Computed values

Within PBEsol, YCuZn in No. 63 (fixed YPdZn cell) is found to have an electron-phonon coupling constant λ of 0.526 and an electronic MFP λe (T = 300 K) of 4.731 nm.

Within r2SCAN+D4, Mg2HgZn2Te5 in No. 160 (+6.75% shear, axes [0001] and [11-20]) is found to have an E_strain of 6.083 meV atom⁻¹ and a shear stress τ of 0.914 GPa.

YZn3InO6 in No. 160 was studied in PBEsol (remark: doubtful), where its static εr equals 15.8.

Within HSE06, Sc3Pd2Ni in P4/mmm (-1% uniaxial strain along [110]) is found to have a mean density of states in a window of roughly ±0.2 eV centred on EF of 0.488 states/eV per atom, an E_strain of 0.616 meV atom⁻¹ and a uniaxial tensile stress (negative in compression) of -1.289 GPa.

Y3ScAs3S in No. 38 was studied in LDA (remark: doubtful: it includes the strain energy of another functional's geometry), where its formation energy per atom equals -1.80 eV per atom.

Within LDA, NiRhF6 in R-3 is found to have a magnetic moment per atom of 0.36 μ_B/atom.

TiNbMoAl in No. 99 (+1.8% shear, axes [001] and [110]) was studied in LDA, where its mean density of states in a window of roughly ±0.2 eV centred on EF equals 0.468 states/eV per atom, its mean Fermi velocity ⟨vF⟩ equals 3.092 10⁵ m/s, its E_strain equals 1.313 meV atom⁻¹ and its shear stress τ equals 1.483 GPa.

Mg2CdZn2O5 in No. 44 was studied in HSE06, where its computed minimum vertical band gap equals 2.597 eV.